Simulation summary

compound & space group & system & functional & remark & isotropic ¹⁷O hyperfine constant A_iso [MHz] & anisotropic ¹⁷O hyperfine coupling constant b (A∥ = a + 2b) [MHz] & e²qQ/h for ¹⁷O [MHz] & Voronoi atomic spin population ρ [electrons] \\
\hline
α-quartz SiO2 & P3221 & C on Si's site next to a vacancy of Si, charge -3, spin 1/2, about C1 symmetry, nucleus: O with 1 Si at 1.58 Å, 2.26 Å from the atom with the most spin & PBEsol on HSE06 geometries & HSE06, which gave the structure, may spread the hole too far & -113 & -56.5 & -5.85 & 0.380 \\
monoclinic HfO2 & P21/c & Co on Hf's site, charge -1, spin 2, about C1 symmetry, nucleus: O with 3 Hf at 2.12 to 2.22 Å and 1 Co at 2.17 Å, 2.17 Å from the atom with the most spin & PBEsol on HSE06 geometries & - & -9.98 & -4.00 & -1.48 & 0.107 \\